First-principles data

Compound	System	Method	Remark	Average bond length d_avg of O coordinated to 4 metal atoms at the surface with negative polarization charge [Å]	Average Bader charge of O bonded to 4 cations at the negative polar face [e]
free-standing (111) slab of polar orthorhombic (Pca21) ZrO2 with 2 cation layers	c is the polar axis, 4 O per 46 Å² exchanged for F on each surface (2 F per O), faces assigned from the as-cleaved polarization	r2SCAN+rVV10	not checked against measurements; the film left that phase as it relaxed, and what it became depends on the search; the phase may yet survive in DFT	2.20	-1.34